According to r²SCAN+rVV10, the etch step (*N)3SiF + HF(g) + NH3(g) → (*N)2SiF2 + *NH + NH3(g) (HF breaking the Si-N back bond, with NH3 as the proton's relay) on a-Si3N4 surface at coverages of 4.3 nm⁻² for NH2 and 4.3 nm⁻² for NH (at the Si atom initially bonded to one F (1.60 Å) and three N (1.73, 1.76, 1.78 Å), 1.73 Å bond cleaved, 1.16 nm² surface cell) (remark: its edge-sharing tetrahedra may be unusually reactive; one patch of a glass that a learned potential made; one site of one small amorphous model; other bonds change too; the surface is metastable, as it has a lower form) has a zero-point energy correction to the reaction energy from separated reactants to separated products of 0.13 eV. At the HSE06 on r²SCAN geometries level, an O atom (bonded to 2 In and 1 Ga; 2.68 Å from the defect) at an O vacancy (charge 0; the missing O was bonded to 1 In and 2 Ga; nearest metals Ga at 1.6 Å, Ga at 1.7 Å, In at 2.2 Å, In at 3.3 Å and Ga at 3.5 Å) in amorphous indium-gallium oxide (1:2 In:Ga) (remark: such values missed their lab check; a learned potential made the glass) shows a NQCC C_Q for ¹⁷O of 4.85 MHz. At the hybrid DFT (HSE06) level, an Y_Al center in ordered In0.75Al0.25As [P-43m, No. 215] (alloy with ordered site occupancies) shows a shortest Y–As separation, defect charge 0 of 2.76 Å and an off-centre displacement of the Y atom at charge 0 of 0.03 Å. At the RPBE-D3//r²SCAN+rVV10 level, WF6 adsorbed on hydroxylated monoclinic HfO2(-111), with 2.3 terminal OH, 2.3 bridging OH and 2.3 H2O per nm² (coverage 0.76 per nm², intact) (remark: not checked against measurements; a bond of the surface opens) shows an adsorbate binding energy Eb (more negative = stronger binding) of -1.28 eV. At the r²SCAN+rVV10 level, a Ti_Ge center in cristobalite-like germanium diselenide [I-42d, No. 122] shows a Q_Bader(Ti), q = 0 of 1.68 e, a Q_Bader(Ti), q = -1 of 1.57 e and a Q_Bader(Ti), q = -2 of 1.68 e. According to DFT (r2SCAN), an O atom (bonded to 2 Ga and 1 Zn; 3.92 Å from the defect) at interstitial H (charge +1; as a hydroxyl; nearest metals Ga at 2.4 Å, In at 2.7 Å, In at 2.7 Å, Ga at 3.0 Å and Zn at 3.3 Å) in amorphous 1:3:2 indium-gallium-zinc oxide (remark: such values missed their lab check; a learned potential made the glass) has a NQCC C_Q for ¹⁷O of 5.74 MHz and an electric field gradient asymmetry parameter of 0.29. According to HSE06 on r²SCAN geometries, an O atom (bonded to 3 In at 2.09 to 2.14 Å) in amorphous indium-gallium oxide (2:1 In:Ga) (non-defective cell, melt-quench realization 2) (remark: such values missed their lab check; a learned potential made the glass) has a NQCC C_Q for ¹⁷O of -3.24 MHz. At the scalar-relativistic r²SCAN level, an isolated pair of neutral Ti and Au atoms (lowest electronic state found, relative to the separate atoms) (remark: not checked against measurements) shows an interatomic potential energy U(r) at r = 0.3 Å of 9742.3 eV, an interatomic potential energy U(r) at r = 0.35 Å of 6520.3 eV, an interatomic potential energy U(r) at r = 0.4 Å of 4465.7 eV, an interatomic potential energy U(r) at r = 0.45 Å of 3141.2 eV, an interatomic potential energy U(r) at r = 0.5 Å of 2273.9 eV and an interatomic potential energy U(r) at r = 0.6 Å of 1263.9 eV. According to r²SCAN+rVV10//rev-vdW-DF2, SiI3N(CH3)2 adsorbed on Si-terminated Mo5Si3(110) (remark: the same calculation in rev-vdW-DF2 missed its lab check) has an adsorption energy ΔE_ads (exothermic negative) of -1.04 eV and a formation energy relative to CH4(g), NH3(g), SiH4(g), HI(g) and H2(g) of -1.57 eV. According to DFT-LDA, rutile TiO2 ((100) film strained 50% of the way to the lattice of MoO2, space group Pnnm, the ideal rutile cell's axes) (remark: not checked against measurements) has a lattice parameter a of 4.524 Å, a lattice parameter b of 4.683 Å, a unit-cell edge length c of 2.838 Å and a Vf.u. of 30.07 Å^3. At the PBEsol (partly with r²SCAN force constants) + T-matrix and Boltzmann transport level, a Be_Ga center in gallium nitride (defects of charge -1 at 1 × 10²⁰ cm⁻³, no scattering by free electrons or holes) (remark: the same calculation in r2SCAN missed its lab check on dopants that give free carriers; the defect's scattering is probably a little low) shows a mode-averaged phonon-defect scattering rate at 1 THz with only the interatomic force constants (IFCs) perturbed of 0.0061 ns⁻¹, a mode-averaged phonon-defect scattering rate at 1.5 THz with only the interatomic force constants (IFCs) perturbed of 0.042 ns⁻¹, a mode-averaged phonon-defect scattering rate at 2 THz with only the interatomic force constants (IFCs) perturbed of 0.17 ns⁻¹, a mode-averaged phonon-defect scattering rate at 3 THz with only the interatomic force constants (IFCs) perturbed of 1.3 ns⁻¹, a mode-averaged phonon-defect scattering rate at 4 THz with only the interatomic force constants (IFCs) perturbed of 8.9 ns⁻¹ and a mode-averaged phonon-defect scattering rate at 6 THz with only the interatomic force constants (IFCs) perturbed of 25 ns⁻¹. According to scalar-relativistic r²SCAN, an isolated pair of neutral V and Pd atoms (lowest electronic state found, positive if the Pd end is positive) has a dipole at 2 Å internuclear separation of -1.63 D. According to transition-state theory on rev-vdW-DF2//r²SCAN+rVV10, the reaction [C2H3O2]* + Ru(tmm)(CO)3 → [C2H3O2]Ru(tmm)(CO)2* + CO (Ru(tmm)(CO)3 = tricarbonyl(trimethylenemethane)ruthenium) at a full inhibitor layer of acetic acid (bound by AcOH → C2H3O2* + ½ H2; 5.6 per nm²), less one molecule per cell, on clean TiN(100) surface (in-plane cell area 1.78 nm², pressure of the gas 10 Pa) (remark: not checked against measurements; an upper limit; from a constrained structure, not a true saddle; other bonds change too; the true top may be higher; with estimated vibrations) has a kB T² d ln k/dT for the reaction from the adsorbed state at 250 °C of 2.10 eV, a lg(k/s⁻¹) for the reaction starting from the adsorbed state, 250 °C of -7.1 and a decadic logarithm of the reaction probability per incident molecule at 250 °C of -17.2. According to ωB97M-V/SMD//B3LYP-D4, the first transition state in the aqueous cleavage of the Si-Si bond of SiH2(OH)-Si(OH)3 (a cluster model of silicon) by F⁻ (3 further explicit waters, etchant at 1 mol/L, associative path; at this point: Si-F forms) (remark: the vibrations don't confirm a saddle) has a WBI(Si–Si_leaving) of 0.85, an intrinsic atomic orbital partial charge on the central silicon atom of 0.74 e, a q_IAO(leaving Si) of 1.53 e and a WBI of the forming Si–F bond of 0.04. According to DFT (r2SCAN), O at the coincidence interface of Cu(111) with Ti(0001) (one solute atom per 0.66 nm², matched at 4:3 surface cells, rotated by 30°, Ti strained by -0.6% and -0.6%) (remark: this method missed its lab check; an idealized interface, with no sites tried inside the Ti; the conductor would break within itself first) has a Rice-Wang change in work of separation per solute atom, solute on the Ti fracture surface (negative if embrittling) of -1.44 eV and a change in ideal work of separation per area, solute remaining on the Ti surface of -0.35 J/m². According to r²SCAN on HSE06 geometries, F_i–C_i in silicon (charge 0, spin 1/2, about Cs symmetry, nucleus: Si with 4 Si at 2.34 to 2.36 Å, 3.32 Å from the atom with the most spin, mean of 2 alike) (remark: sensitive to the k-mesh; the isotropic part lacks core polarization) has an isotropic ²⁹Si hyperfine parameter A_iso of -29.8 MHz and an axial component b of the ²⁹Si hyperfine tensor (A∥ = a + 2b) of -4.33 MHz.